Calculated properties

Task: estimate the r2SCAN with independent particles and G0W0's gap, at 1064 nm result for CaY₂GeCl₄ [P3̄m1, trigonal] (gap: G0W0, wavelength: 1064, thickness: 500).
Answer: index of refraction at λ = 1064 nm (if hν is below the direct bandgap) 3.03 and optical birefringence at λ = 1064 nm (provided ħω is below the direct bandgap) 1.074

Task: estimate the r2SCAN+rVV10 with independent particles and HSE06's gap, at 1064 nm result for NaNbTe2 [R3m] (gap: HSE06, wavelength: 1064, thickness: 500).
Answer: index of refraction at λ = 1064 nm (if hν is below the direct bandgap) 4.67 and optical birefringence at λ = 1064 nm (provided ħω is below the direct bandgap) 2.046